First-principles data

| Compound | Space group | Functional | Conduction-band effective mass [m_e] |
|---|---|---|---|
| KHg2AlS4 | I222 | r2SCAN+D3(BJ)+SOC | 0.29 |